r2SCAN meta-GGA gives CrF₃₂Hg₇Rb₁₆ (001) in P4/mmm a surface energy of 0.22 J/m².
r²SCAN+U gives CrO₃V in R3c a cell volume per atom of 9.9 Å³ per atom.
r²SCAN+rVV10 predicts that In2Te2Se in Cc has a bulk modulus B of 24 GPa.
DFT (PBEsol) predicts that NdPt3 in Pm-3m has a bulk modulus B of 181 GPa.
r2SCAN meta-GGA predicts that Mg₃Sc (211) in Pm-3m has a work function of 3.51 eV.
DFT (PBEsol) predicts that Ti2CuSi4 in Cmcm has a cell volume per atom of 13.6 Å³ per atom.
r²SCAN+D4 predicts that Bi₂ClO₄Tb in P4/mmm has a heat of formation of -2.30 eV per atom.
r2SCAN meta-GGA predicts that Ag₅La₆Pt in Cmmm has a heat of formation of -0.42 eV per atom.
r2SCAN meta-GGA gives the (0001) surface of Sr5Ta4O15 in P-3m1 an adsorption energy E_ads of H₂O on a surface metal or metalloid cation of -0.94 eV, an adsorption energy E_ads of CO on a surface metal or metalloid cation of -0.33 eV and a CO adsorption energy minus H₂O adsorption energy on a metal/metalloid cation of 0.61 eV.
r2SCAN meta-GGA gives BRuSi in Pnma (spin-paired calculation) a heat of formation of -0.09 eV per atom.
HSE06 hybrid DFT predicts that MgP₄Si₂Zn in I-4 has a theoretical band gap of 1.99 eV.
the study of a defect (r²SCAN, against HSE06's band edges) gives manganese at the zirconium position in O₆TiZr₂ in P4₂/mnm an energy of formation of the defect with the Fermi energy at the gap centre, in the growth limit that favours it of 0.42 eV.
r²SCANh gives Ge₁₅O₄₈Sr₁₆Ti in Fm-3m a theoretical SOC-corrected band gap of 2.42 eV, a ρ of 6.27 g/cm^3 and a signed distance to the hull of all other phases (positive above) of 71 meV per atom.
r2SCAN meta-GGA predicts that Mo₇Ti in P4/mmm has a shear modulus of 108 GPa and a modulus of elasticity in tension of 284 GPa.
r²SCANh predicts that AsCuPdSe₂ in P2₁/c has a net magnetic moment μ of 0.00 μB/atom.
DFT (PBEsol) predicts that LaNi₂Si₂ in I4/mmm has an average vacancy-set energy of 1.89 eV.